First-principles data

formula & case & method & shortest center-to-ligand Mn-O distance [Å] & maximum Mn–O distance (central atom to ligand) [Å] & minimum O-Mn-O angle [deg] & largest angle subtended at Mn by two O atoms [deg] \\
\hline
gaseous Mn(OH)(hfac) & name: (hexafluoroacetylacetonato)(hydroxo)manganese & ωB97X-D3(BJ) & 1.836 & 2.055 & 87 & 141 \\